formula & system & method & remark & transition level ε(1+/0) measured down from the CBM [eV] & transition level ε(0/1-) measured down from the CBM [eV] & transition level ε(1+/0) measured from the VBM [eV] & transition level ε(0/1-) measured from the VBM [eV] \\
\hline
one N atom replacing one O atom in a-InGaZnO4 & at an O site originally bonded to Zn at 1.97 Å, In at 2.06 Å, In at 2.20 Å, In at 2.21 Å & HSE06 & a learned potential made the glass; not checked against measurements, and a related check on crystals missed; a single hole may be bound too weakly; one site in one model & 1.70 & 1.14 & 0.68 & 1.24 \\